Computed values

[DFT-HSE06] ScAl2B3N6 (Cm, No. 8), O atom occupying a N lattice site (site 3 of 6), 16.7% O doping (remark: doubtful): M_tot per cell = 0.040 μB, largest on-site spin moment = 0.021 μB
[r2SCAN+D3(BJ)] Rb3IrO4 (I4/mmm), Pt substituting for Ir, 1 in 4 (remark: doubtful: the cells may be in different spin or electronic states, so their differences needn't come from the stated change): M_tot per cell = 9 μB
[DFT (LDA)] Ca2VO3 (C2/m), Zr substituting for V, 1 in 8 (remark: doubtful: the moment doesn't fit the electron count, so bands are partly filled on this k-mesh): M_tot per cell = 1.344 μB, largest on-site spin moment = 2.700 μB
[DFT-HSE06] LiSr3IrO6 (R-3c, No. 167), Na atom occupying a Sr lattice site, site fraction 1/12: M_tot per cell = 9 μB, largest on-site spin moment = 1.205 μB
[DFT-r2SCAN] Hg2Mo2O7 (P-1), K substituting for Hg (site 2 of 2), 1 in 8: M_tot per cell = 1 μB, largest on-site spin moment = 0.216 μB
[DFT-PBEsol] LaYRu4 (F-43m, No. 216), Mn atom occupying a Ru lattice site, site fraction 1/16 (remark: doubtful): M_tot per cell = 3.374 μB
[DFT-HSE06] NaNb3O8 (Pmmn, No. 59), Cl atom occupying an O lattice site (site 4 of 5), site fraction 1/32 (remark: doubtful): M_tot per cell = 0.500 μB, largest on-site spin moment = 0.056 μB
[TASK] Ga3P2As (P3m1, No. 156), Ge atom occupying a Ga lattice site (site 4 of 6), site fraction 1/18 (remark: doubtful): M_tot per cell = 0.253 μB, largest on-site spin moment = 0.045 μB
[DFT-PBEsol] Li3RhH4 (Cmcm, No. 63), neutral H vacancy (site 2 of 2), supercell size: 48 atoms: M_tot per cell = 1 μB
[DFT-r2SCAN] keutschite (AgCu2AsS4), neutral S-on-As antisite, supercell size: 40 atoms: M_tot per cell = 1 μB, largest on-site spin moment = 0.109 μB
[r2SCAN+D3(BJ)] SrCa2TeO6 (R-3, No. 148), neutral Sr vacancy, supercell size: 40 atoms: M_tot per cell = 2 μB, largest on-site spin moment = 0.296 μB
[DFT-r2SCAN] Li2VGeO5 (P4/nmm, No. 129), Pb atom occupying a Ge lattice site, site fraction 1/4: M_tot per cell = 2 μB, largest on-site spin moment = 0.417 μB
[PBEsol+U] Ca3SiO (Imma, No. 74), Cr atom occupying a Ca lattice site (10-fold site), 16.7% Cr doping: M_tot per cell = 4.074 μB, largest on-site spin moment = 3.333 μB
[DFT-r2SCAN] CaV2O5 (Pmmn, No. 59), In atom occupying a vanadium lattice site, site fraction 1/8 (remark: not the ground state): M_tot per cell = 6 μB, largest on-site spin moment = 0.777 μB
[DFT-HSE06] InCr3VTe8 (R3m, No. 160), neutral Cr-on-Te antisite (next to 2 Cr and 1 V), supercell size: 26 atoms: M_tot per cell = 27.99 μB, largest on-site spin moment = 3.991 μB
[DFT-PBEsol] MgNi4O8 (R-3m, No. 166), Co atom occupying a Ni lattice site (site 2 of 2), site fraction 1/8 (remark: doubtful: the moment doesn't fit the electron count, so bands are partly filled on this k-mesh): M_tot per cell = 2.668 μB, largest on-site spin moment = 1.518 μB